{"compound": "non-crystalline InGaZnO₄ formed by cooling at 270 kelvin per picosecond", "system": "O atom (bonded to 1 In and 2 Ga; 3.28 Å from the defect) at interstitial H (charge +1; as a hydroxyl; nearest metals Zn at 2.3 Å, Zn at 2.4 Å, Ga at 2.5 Å, Ga at 2.8 Å and In at 3.2 Å)", "method": "LAK on r2SCAN geometries", "remark": "such values missed their lab check; a learned potential made the glass", "¹⁷O QCC (C_Q) [MHz]": 5.03}